Calculations on Br8CaSn3 (space group R-3m, #166) with r²SCAN+rVV10 yield a m*_DOS (electrons) of 1.0 m₀, an effective density of states for electrons at T = 300 K of 2.5e+19 cm^-3, an energy of the next conduction band above the lowest one of 0.55 eV, an effective mass of a hole (m*h) of 1.2 m₀, a mdh* of 3.0 m₀ and a valence band effective density of states Nv at 300 K of 1.3e+20 cm^-3. With r²SCAN, we obtain for FePtSn2Ta2 (space group I-42d, #122) a m*_DOS (electrons) of 0.78 m₀, an effective density of states for electrons at T = 300 K of 1.7e+19 cm^-3, an energy of the next conduction band above the lowest one of 0.00 eV, an effective mass of a hole (m*h) of 1.6 m₀, a mdh* of 4.6 m₀ and a valence band effective density of states Nv at 300 K of 2.5e+20 cm^-3. Calculations on CuLi5S3 (space group C2/c, #15) with r²SCAN yield a m*_DOS (electrons) of 0.50 m₀, an effective density of states for electrons at T = 300 K of 8.8e+18 cm^-3, an energy of the next conduction band above the lowest one of 0.00 eV, an effective mass of a hole (m*h) of 1.3 m₀, a mdh* of 2.4 m₀ and a valence band effective density of states Nv at 300 K of 9.5e+19 cm^-3. Calculations on Bi4S7Sn (space group Cm, #8) with r²SCAN+rVV10 yield a m*_DOS (electrons) of 0.62 m₀, an effective density of states for electrons at T = 300 K of 1.2e+19 cm^-3, an energy of the next conduction band above the lowest one of 0.22 eV, an effective mass of a hole (m*h) of 0.71 m₀, a mdh* of 1.7 m₀ and a valence band effective density of states Nv at 300 K of 5.5e+19 cm^-3. With r²SCAN, we obtain for O6Pt2Rb2Zn (space group C2/m, #12) a m*_DOS (electrons) of 3.4 m₀, an effective density of states for electrons at T = 300 K of 1.6e+20 cm^-3, an energy of the next conduction band above the lowest one of 0.40 eV, an effective mass of a hole (m*h) of 6.1 m₀, a mdh* of 14 m₀ and a valence band effective density of states Nv at 300 K of 1.3e+21 cm^-3. With r²SCAN, we obtain for Na14S9Zn2 (space group P-3, #147) a m*_DOS (electrons) of 0.31 m₀, an effective density of states for electrons at T = 300 K of 4.2e+18 cm^-3, an energy of the next conduction band above the lowest one of 1.38 eV, an effective mass of a hole (m*h) of 6.3 m₀, a mdh* of 9.9 m₀ and a valence band effective density of states Nv at 300 K of 7.8e+20 cm^-3. With r²SCAN+rVV10, we obtain for CdCl5KRb2 (space group Immm, #71) a m*_DOS (electrons) of 0.49 m₀, an effective density of states for electrons at T = 300 K of 8.7e+18 cm^-3, an energy of the next conduction band above the lowest one of 1.22 eV, an effective mass of a hole (m*h) of 1.7 m₀, a mdh* of 6.5 m₀ and a valence band effective density of states Nv at 300 K of 4.1e+20 cm^-3. With r²SCAN, we obtain for antiperovskite BrLi3O (space group Pm-3m, #221) a m*_DOS (electrons) of 1.0 m₀, an effective density of states for electrons at T = 300 K of 2.7e+19 cm^-3, an energy of the next conduction band above the lowest one of 1.44 eV, an effective mass of a hole (m*h) of 1.4 m₀, a mdh* of 5.1 m₀ and a valence band effective density of states Nv at 300 K of 2.9e+20 cm^-3. Calculations on Rb2Zn(SeO3)2 (space group R-3m) with r²SCAN yield a m*_DOS (electrons) of 0.70 m₀, an effective density of states for electrons at T = 300 K of 1.5e+19 cm^-3, an energy of the next conduction band above the lowest one of 0.42 eV, an effective mass of a hole (m*h) of 7.8 m₀, a mdh* of 16 m₀ and a valence band effective density of states Nv at 300 K of 1.5e+21 cm^-3. Calculations on Br8Ga2KNa (space group R-3, #148) with r²SCAN+rVV10 yield a m*_DOS (electrons) of 0.47 m₀, an effective density of states for electrons at T = 300 K of 8.1e+18 cm^-3, an energy of the next conduction band above the lowest one of 0.53 eV, an effective mass of a hole (m*h) of 8.1 m₀, a mdh* of 16 m₀ and a valence band effective density of states Nv at 300 K of 1.5e+21 cm^-3. Calculations on O2SrZn (space group R-3m, #166) with r²SCAN yield a m*_DOS (electrons) of 0.57 m₀, an effective density of states for electrons at T = 300 K of 1.1e+19 cm^-3, an energy of the next conduction band above the lowest one of 4.96 eV, an effective mass of a hole (m*h) of 1.8 m₀, a mdh* of 3.6 m₀ and a valence band effective density of states Nv at 300 K of 1.7e+20 cm^-3. With r²SCAN, we obtain for AuK2O4P (space group P21/m, #11) a m*_DOS (electrons) of 1.1 m₀, an effective density of states for electrons at T = 300 K of 3e+19 cm^-3, an energy of the next conduction band above the lowest one of 0.66 eV, an effective mass of a hole (m*h) of 0.53 m₀, a mdh* of 5.1 m₀ and a valence band effective density of states Nv at 300 K of 2.9e+20 cm^-3.